W at the Σ9 (114)[1-10] symmetric tilt grain boundary in bcc Mo, substituted for Mo, areal solute concentration 4.75 atoms/nm² / DFT (r2SCAN) (remark: the solute's site lies off the boundary plane) / minimum W–Mo separation: 2.69 Å / Bader charge on the tungsten solute: -0.13 e / expansion normal to the boundary relative to the clean boundary: 0.02 Å